Simulation summary

When initially bare Si(111), with adatoms and rest atoms (2×2), after adsorbing 0.7 HCl per nm² (1.53 nm² cell) is calculated with HSE06//r2SCAN+rVV10 (remark: a rebuilt layer, which a real surface needn't reach; r2SCAN+rVV10 missed its lab check on level shifts), the VBM of the upper half of the slab vs. vacuum is -4.90 eV and the conduction band minimum of the slab's upper half relative to vacuum is -4.36 eV.